Calculations on Rb2TeS4 (space group C2/m) with r2SCAN+rVV10 yield a S 3p PDOS per atom integrated over occupied states of 4.5 and a barycentre of the filled part of the S 3p band referenced to the valence band edge Ev of -2.96 eV.